Calculated properties

Formula; Symmetry; System; Functional; Remark; Result
Cu2PbSSeTe; P21; -; LDA; -; density of states within about 0.4 eV of the Fermi level 0.594 states/eV per atom
As3CuPb2; Cc; -; optB86b-vdW; -; density of states within about 0.4 eV of the Fermi level 0.267 states/eV per atom
AlB7N4P4; P3m1; -; r²SCAN+rVV10; -; density of states within about 0.4 eV of the Fermi level 0.024 states/eV per atom
AgAuW10; C2/m; fixed Ta10AgAu cell; PBEsol; -; density of states within about 0.4 eV of the Fermi level 0.702 states/eV per atom
FePb2; Fmmm; -; r2SCAN; -; "density of states within about 0.4 eV of the Fermi level 0.654 states/eV per atom; highest zone-centre vibration of the computed cell 151.3 cm⁻¹; largest spin moment on one atom 3.002 μB"
YScS2; Cm; -; r2SCAN; -; "density of states within about 0.4 eV of the Fermi level 0.324 states/eV per atom; highest zone-centre vibration of the computed cell 343.1 cm⁻¹"
S3Se4Sn8Te; R3m; fixed Ge8S3Se4Te cell; PBEsol; doubtful: it relaxed to a cell whose proportions differ from the given one's by over 8%; density of states within about 0.4 eV of the Fermi level 0.161 states/eV per atom
Co9Ta2Ti; P-3m1; -; PBEsol+SOC; -; density of states within about 0.4 eV of the Fermi level 1.232 states/eV per atom